[harmonic transition-state theory on RPBE//rev-vdW-DF2] the reaction Si2H6* → 2 SiH3* on Si-terminated PtSi(011) (axes b < a < c) precovered with 15.8 Si per nm², 1.58 nm² cell (remark: the search may have missed a lower arrangement of the layer): log10 of the fraction of gas-phase collisions with the surface that lead to reaction at 300 °C = -14.9
[harmonic transition-state theory on RPBE//rev-vdW-DF2] TaBr₅* → TaBr₄* + Br* on Si-terminated TaSi₂(101̄2) with 6.5 Br nm⁻² preadsorbed, in-plane cell area 1.53 nm² (remark: only an estimate, as no saddle converged; may be too fast, as any rise to the separated fragments isn't counted): log10(sr) at 300 °C, with sr the reactive sticking coefficient without blocking by the layer = -22.9
[harmonic transition-state theory on rev-vdW-DF2] reaction MoCp(CO)2(NO)* → MoCp(CO)2* + NO* on Mo(110) precovered with 9.1 CO per nm², in-plane cell area 1.75 nm² (remark: this method missed its lab check on clean surfaces' barriers; the barrier may be too high, as the path starts above the reactants' lowest state; the saddle has no imaginary mode on a rigid slab; a lower path, on which other bonds change too, may exist; any barrier to entering the layer is left out; may be too fast, as any rise to the separated fragments isn't counted): log10(sr) at 300 °C, with sr the reactive sticking coefficient without blocking by the layer = 0.0
[harmonic transition-state theory on RPBE//rev-vdW-DF2] reaction Mo((CH3)3CN)2(N(CH3)2)2* → Mo((CH3)3CN)2(N(CH3)2)* + N(CH3)2* on Si-terminated tetragonal MoSi2(112) precovered with 4.8 CH3 per nm², in-plane cell area 1.65 nm² (remark: the surface itself rearranges; the layer rearranges into a higher form than its reference, and a lower one may exist; may be too fast, as any rise to the separated fragments isn't counted): log10(sr) at 300 °C, with sr the reactive sticking coefficient without blocking by the layer = -61.8
[harmonic transition-state theory on RPBE//rev-vdW-DF2] the reaction Ni(PF3)4* → Ni(PF3)3* + PF3* on Ni/Si-terminated NiSi(111) precovered with 2.6 N(CH3)2 per nm², 1.54 nm² cell (remark: no saddle was found on the path; may be too fast, as any rise to the separated fragments isn't counted): log10(sr) at 300 °C, with sr the reactive sticking coefficient without blocking by the layer = -19.9
[harmonic transition-state theory on RPBE//rev-vdW-DF2] loss of one H atom from adsorbed HCOOH to the Ru(0001) surface, leaving COOH* and H*, at an oxygen precoverage of 5.9 atoms per nm², in-plane cell area 1.02 nm² (remark: the barrier may be too high, as the path starts above the reactants' lowest state; any barrier to entering the layer is left out): log10(sr) at 300 °C, with sr the reactive sticking coefficient without blocking by the layer = -11.6
[harmonic transition-state theory on RPBE//rev-vdW-DF2] the reaction CoCp(CO)2* → Co(CO)2* + (Cp)* on Si-terminated CoSi2(111) precovered with 2.7 N(CH3)2 per nm², 1.49 nm² cell (remark: a lower path may have been missed; the saddle is mainly another motion than the bond's breaking; may be too fast, as any rise to the separated fragments isn't counted; DFT didn't follow the whole path): log10(sr) at 300 °C, with sr the reactive sticking coefficient without blocking by the layer = -18.7
[harmonic transition-state theory on rev-vdW-DF2] the reaction SiH3Cl* → SiH2Cl* + H* on Co/Si-terminated CoSi(100) precovered with 8.5 Cl per nm², 1.17 nm² cell (remark: this method missed its lab check on clean surfaces' barriers; the surface itself rearranges): log10(sr) at 300 °C, with sr the reactive sticking coefficient without blocking by the layer = -9.0
[harmonic transition-state theory on r2SCAN+rVV10//rev-vdW-DF2] reaction Al(N(CH3)2)3* → Al(N(CH3)2)2* + N(CH3)2* on Al/Ni-terminated NiAl(110) precovered with 3.0 (EtCp) per nm², in-plane cell area 1.64 nm² (remark: the same calculation in rev-vdW-DF2 missed its lab check on clean surfaces' barriers; the layer rearranges into a higher form than its reference, and a lower one may exist; may be too fast, as any rise to the separated fragments isn't counted): log10(sr) at 300 °C, with sr the reactive sticking coefficient without blocking by the layer = -17.5
[harmonic transition-state theory on RPBE//rev-vdW-DF2] reaction Rh(EtCp)(cod)* → Rh(cyclo[CH2CH2CHCHCH2CHCHCH])(EtCp)* + H* on Rh(111) precovered with 5.7 CO per nm², 1.57 nm² cell, cod: 1,5-cyclooctadiene (remark: the barrier may be too high, as the path starts above the reactants' lowest state; any barrier to entering the layer is left out; may be too fast, as any rise to the separated fragments isn't counted): log10(sr) at 300 °C, with sr the reactive sticking coefficient without blocking by the layer = -14.5
[harmonic transition-state theory on optB88-vdW//rev-vdW-DF2] the reaction RuF5* → RuF4* + F* on Al-terminated RuAl(100) precovered with 5.6 CH3 per nm², 1.07 nm² cell (remark: the same calculation in rev-vdW-DF2 missed its lab check on clean surfaces' barriers; the layer rearranges into a higher form than its reference, and a lower one may exist; any barrier to entering the layer is left out): log10(sr) at 300 °C, with sr the reactive sticking coefficient without blocking by the layer = 0.0
[harmonic transition-state theory on optB88-vdW//rev-vdW-DF2] the reaction Sc(MeCp)3* → Sc(MeCp)2* + (MeCp)* on Al/Sc-terminated Al3Sc(111) precovered with 15.3 Al per nm², 2.03 nm² cell (remark: the same calculation in rev-vdW-DF2 missed its lab check on clean surfaces' barriers; the barrier may be too high, as the path starts above the reactants' lowest state; only an estimate, as no saddle converged; may be too fast, as any rise to the separated fragments isn't counted): log10 of the fraction of gas-phase collisions with the surface that lead to reaction at 300 °C = -2.5
[harmonic transition-state theory on RPBE//rev-vdW-DF2] TiBr₄* → TiBr₃* + Br* on Si-terminated C54-TiSi₂(111) with preadsorbed N(CH₃)₂ at 3.7 nm⁻², in-plane cell area 1.36 nm² (remark: the surface itself rearranges; the layer rearranges into a higher form than its reference, and a lower one may exist; the barrier may be far too high, as the top wasn't joined to the reactant; no saddle, as the path falls straight to the products; may be too fast, as any rise to the separated fragments isn't counted): log10(sr) at 300 °C, with sr the reactive sticking coefficient without blocking by the layer = -29.4
[harmonic transition-state theory on RPBE//rev-vdW-DF2] reaction Ir(hfac)(CO)2* → Ir(hfac)(CO)* + CO* on Ir(111) precovered with 6.2 CH3 per nm², 1.61 nm² cell, hfac: hexafluoroacetylacetonate (remark: may be too fast, as any rise to the separated fragments isn't counted): log10(sr) at 300 °C, with sr the reactive sticking coefficient without blocking by the layer = -18.7
[harmonic transition-state theory on RPBE//rev-vdW-DF2] SiH₃Cl* dissociation into SiH₃* and Cl* on Si-terminated NbSi₂(101̄2) with 16.3 preadsorbed F atoms per nm², in-plane cell area 1.53 nm² (remark: the layer has a lower arrangement that the search missed; the barrier may be too high, as the path starts above the reactants' lowest state; the saddle has no imaginary mode on a rigid slab; the surface itself rearranges; the layer rearranges into a higher form than its reference, and a lower one may exist; may include a further rebuilding of the surface): log10(sr) at 300 °C, with sr the reactive sticking coefficient without blocking by the layer = -46.6
[harmonic transition-state theory on RPBE//rev-vdW-DF2] reaction Rh(CH2CHCH2)(CO)2* → Rh(CH2CHCH)(CO)2* + H* on Si-terminated MnP-type RhSi(011) (axes b < a < c) precovered with 3.8 CH2CHCH2 per nm², in-plane cell area 1.58 nm² (remark: the layer has a lower arrangement that the search missed; the barrier may be far too high, as the path may not begin at the reactant's lowest pose; the barrier may be too low, as DFT didn't follow the whole path; any barrier to entering the layer is left out; may be too fast, as any rise to the separated fragments isn't counted): log10(sr) at 300 °C, with sr the reactive sticking coefficient without blocking by the layer = -24.6